{"formula": "baddeleyite (zirconia)", "case": "zirconium-site aluminum next to oxygen-site chlorine, charge -1, spin 1/2, on the O site with 3 Zr at a mean 2.09 Å, about C1 symmetry, nucleus: Zr with 7 O at 2.07 to 2.27 Å, 3.19 Å from the atom with the most spin", "xc": "HSE", "remark": "hardly checked against measurements for such a metal; much of the isotropic part may be the PAW potential's error; the isotropic part is numerically unsure by about 3 MHz; the orbital term is left out, and may be large; the isotropic part lacks core polarization", "principal ⁹¹Zr hyperfine value (smallest in size) [MHz]": 17.6, "principal ⁹¹Zr hyperfine value (middle in size) [MHz]": 35.4, "principal ⁹¹Zr hyperfine value (largest in size) [MHz]": 41.6}
{"formula": "bixbyite indium oxide", "case": "oxygen-site carbon next to indium-site tin, charge 0, spin 1/2, on the In site with 6 O at a mean 2.18 Å, about C1 symmetry, nucleus: In with 5 O at 2.12 to 2.29 Å and 1 C at 2.40 Å, 2.4 Å from the atom with the most spin", "xc": "PBEsol on HSE06 geometries", "remark": "the isotropic part lacks core polarization", "isotropic ¹¹⁵In hyperfine coupling a [MHz]": 456, "axial ¹¹⁵In hyperfine coupling b (A∥ = a + 2b) [MHz]": 37.6}
{"formula": "Hf-site Ta in free-standing 1T-HfS2 single layer", "xc": "HSE", "remark": "depends on the cell's size; a charge is only barely stable; such values missed their lab check", "transition level above valence band (0/-1) [eV]": 2.05, "transition level below conduction band (0/-1) [eV]": 0.13, "transition level relative to the vacuum level (0/-1) [eV]": -5.01}
{"formula": "monoclinic hafnium oxide", "sg": "P21/c, monoclinic", "case": "hafnium-site barium next to hafnium-site tin, charge -1, spin 1/2, about C1 symmetry, nucleus: O with 1 O at 2.04 Å and 3 Hf at 2.11 to 2.23 Å, with the most spin", "xc": "HSE", "isotropic ¹⁷O hyperfine coupling a [MHz]": -77.7, "axial ¹⁷O hyperfine coupling b (A∥ = a + 2b) [MHz]": -89.3, "quadrupole coupling eQVzz/h of ¹⁷O [MHz]": -7.61, "field-gradient asymmetry η": 0.19, "net spin on the atom (in its Voronoi cell) [electrons]": 0.539, "net s spin on the atom (in its PAW sphere) [electrons]": 0.013}
{"formula": "β-ZrF4(-111)", "case": "ligand transfer F* + AlH(CH3)2 → H* + AlF(CH3)2, which hands H to a top Zr atom (originally bonded to 6 F), 1.80 nm² cell", "xc": "r2SCAN+rVV10", "length of the new H-Zr bond in the product [Å]": 1.84}
{"formula": "amorphous In-Ga-Zn oxide (In:Ga:Zn = 4:2:3)", "case": "Ga atom (bonded to 4 O; 2.54 Å from the defect) at an O vacancy (charge +2; the missing O was bonded to 2 In, 1 Ga and 1 Zn; nearest metals In at 2.1 Å, Zn at 2.3 Å, Ga at 2.5 Å, In at 2.7 Å and In at 3.4 Å)", "xc": "r²SCAN", "remark": "not checked against measurements; a learned potential made the glass; without the cell's charged background, about 0.2 eV higher per unit of positive charge; with the core hole its sign may differ", "initial-state Ga 1s binding-energy shift (relative to its element's mean in the defect-free film) [eV]": 0.29, "initial-state Ga 1s binding-energy shift (relative to the same atom without the defect) [eV]": 0.29}
{"formula": "free-standing (100) slab of polar orthorhombic (Pca21) Hf0.5Zr0.5O2 with 6 cation layers", "case": "polar axis c, Hf and Zr in alternate planes, with 1 HCl taken up on each face per 26 Å² cell", "xc": "r2SCAN on r2SCAN+rVV10 geometries", "remark": "not checked against measurements; the bare film is only metastable", "energy change from the bare film (per HCl taken up, negative if favorable) [eV]": -1.513}
{"formula": "Rh(cyclo[C(CH2)CHCHCHCH])(chd) adsorbed on Rh(100)", "case": "chd: 1,3-cyclohexadiene", "xc": "rev-vdW-DF2", "remark": "an adsorbate's ring lies on the surface, and has nearly left its metal; some starts fell apart, so it may be short-lived", "net Bader charge on the adsorbate [e]": -0.23, "work function change on adsorption (one adsorbate per 1.82 nm²) [eV]": -0.96, "highest harmonic wavenumber of the adsorbate [cm-1]": 3097}
{"formula": "α-cristobalite SiO2(101) surface with 4.9 NH2 groups per nm²", "case": "Sn atom (in C6H18N3Sn; bonded to 3 N, and to N of the surface) of the adsorbed product of the step N-H* + Sn(NMe2)4 → N-Sn(NMe2)3* + HNMe2, coverage 0.61 per nm²", "xc": "r2SCAN ΔSCF on r2SCAN+rVV10 geometries", "remark": "its lab check passed, but had no case like this; one of several forms of this termination; the surface is metastable, as it has a lower form; its calibration, in a metal, may not carry over; the product may have lower forms", "core-level Sn 3d5/2 binding energy (from the vacuum level of the adsorbate-free surface, calibrated to one measured line) [eV]": 490.74}
{"formula": "amorphous ternary oxide containing gallium and zinc in a mole ratio of 1 to 1", "case": "Zn atom (neighbours O at 1.95, 2.09, 2.14 and 2.46 Å; H at 1.67 Å; nearest metal Zn at 2.88 Å; 1.67 Å from the defect) at an O vacancy holding one H (charge +1; as H on metal; the missing O was bonded to 1 Ga and 2 Zn; nearest metals Zn at 1.7 Å, Zn at 2.0 Å, Ga at 2.9 Å, Ga at 3.0 Å and Ga at 3.4 Å)", "xc": "HSE06 on r2SCAN geometries", "remark": "such values missed their lab check; a learned potential made the glass", "quadrupole coupling C_Q of ⁶⁷Zn [MHz]": 16.2, "field-gradient asymmetry η": 0.84}
{"formula": "clean TiN(100)", "case": "reaction N2H4 → NHNH2* + H* (dissociative adsorption), 1.16 nm² cell", "xc": "r2SCAN+rVV10", "remark": "its electronic state is in doubt", "Bader charge of the reacting Ti atom at the transition state [e]": 1.91, "Bader charge of the reacting H atom at the transition state [e]": 0.47}
{"formula": "As on Si's site near the interface of SiO2 on Si0.75Ge0.25(001) strained to Si", "case": "1.2 Å into the amorphous SiO2 from interface 1, at a site bonded to 4 O", "xc": "HSE", "remark": "one site in one model; includes a wider rearrangement of the stack; this method missed its lab check", "transition level above valence band of Si0.75Ge0.25 (+1/0) [eV]": 0.32, "transition level below conduction band of Si0.75Ge0.25 (+1/0) [eV]": 0.59, "transition level above valence band of amorphous SiO2 (+1/0) [eV]": 4.14, "transition level below conduction band of amorphous SiO2 (+1/0) [eV]": 3.33}
{"formula": "CH2CHNH2 on Co/Si-terminated CoSi2(110)", "xc": "optB88-vdW//rev-vdW-DF2", "remark": "the same calculation in rev-vdW-DF2 missed its lab check", "adsorption energy (negative if bound) [eV]": -1.55, "formation energy (against CH4(g), NH3(g) and H2(g)) [eV]": 1.21}
{"formula": "SiO2/Si3N4 interface", "case": "Si atom (bonded to 1 O at 1.62 Å and 3 N at 1.75 to 1.77 Å; 3.6 Å from the defect's centre; 1.6 Å into the amorphous Si3N4 from the interface) at an N vacancy with added Cl (charge 0; 1.9 Å into the amorphous SiO2 from the interface) in a stack", "xc": "HSE06 ΔSCF", "remark": "atoms' shifts narrowly missed their lab check; one small model of the interface; atoms move off their sites; the frozen core made Si's shifts 12% too large in test molecules", "core-level Si 2p binding-energy shift (relative to the same atom without the defect) [eV]": 0.26}
{"formula": "a-InGaZnO (In:Ga:Zn = 3:1:2)", "case": "Zn atom (bonded to 4 O; 3.68 Å from the defect) at interstitial H (charge +1; as a hydroxyl; nearest metals Zn at 2.4 Å, In at 2.5 Å, Zn at 2.7 Å, In at 2.8 Å and Ga at 2.8 Å)", "xc": "r²SCAN", "remark": "such values missed their lab check; a learned potential made the glass", "quadrupole coupling C_Q of ⁶⁷Zn [MHz]": -15.4, "field-gradient asymmetry η": 0.48}
{"formula": "sphalerite (zinc sulfide)", "case": "ruthenium interstitial defect, in the growth that favours it most, with chemical potentials relative to the elements of 0 eV for Ru", "xc": "r2SCAN with HSE06 band edges", "remark": "a lower state may be missing; not checked against measurements", "formation energy with Fermi level at valence band top (charge +2) [eV]": 0.76, "formation energy with Fermi level at valence band top (charge +1) [eV]": 2.08, "formation energy with Fermi level at valence band top (charge 0) [eV]": 4.17, "formation energy with Fermi level at valence band top (charge -1) [eV]": 7.29, "formation energy with Fermi level at valence band top (charge -2) [eV]": 10.61, "formation energy with Fermi level in mid gap [eV]": 3.77}